Formula  System  Theory  Remark  Result
gaseous Zr(NMe2)2(OH)2  name: bis(dimethylamido)dihydroxozirconium  B2GP-PLYP-D3(BJ)//ωB97X-D3(BJ)  not checked against measurements; the ion is at best metastable  EA (adiabatic) -0.56 eV; vertical electron detachment energy of the anion 0.50 eV
gaseous SiHFClI  name: chlorofluoroiodosilane  r2SCAN-D4//ωB97X-D3(BJ)  not checked against measurements  EA (adiabatic) 0.97 eV; vertical electron detachment energy of the anion 2.63 eV
gaseous OiPr  name: isopropoxyl radical  B2GP-PLYP-D3(BJ)//ωB97X-D3(BJ)  -  EA (adiabatic) 1.78 eV
gaseous SiHBr3  name: tribromosilane  CCSD(T)//ωB97X-D3(BJ)  not checked against measurements  EA (adiabatic) 0.88 eV; vertical electron detachment energy of the anion 2.67 eV
gaseous In(MeCp)  name: (methylcyclopentadienyl)indium  B2GP-PLYP-D3(BJ)//ωB97X-D3(BJ)  not checked against measurements; more diffuse functions might bind the anion more; the ion is at best metastable  EA (adiabatic) -0.19 eV; vertical electron detachment energy of the anion 0.07 eV
gaseous ZnH(NH2)  name: amidohydridozinc  CCSD(T)//ωB97X-D3(BJ)  not checked against measurements; more diffuse functions might bind the anion more; the ion is at best metastable  EA (adiabatic) -0.38 eV; vertical electron detachment energy of the anion 0.26 eV
gaseous Si(SiMe3)Cl3  name: trichloro(trimethylsilyl)silane  PBE0-D3(BJ)//ωB97X-D3(BJ)  not checked against measurements  EA (adiabatic) 0.49 eV; vertical electron detachment energy of the anion 2.60 eV
gaseous Zn(allyl)Me  name: (allyl)(methyl)zinc  CCSD(T)//ωB97X-D3(BJ)  not checked against measurements; the ion is at best metastable  EA (adiabatic) -0.28 eV; vertical electron detachment energy of the anion 0.39 eV